- AlCu, (10-10) thin film, ~7 Å thick ({211} of the parent cubic lattice), outermost Cu replaced by Ag: DFT-PBE WF 4.3 eV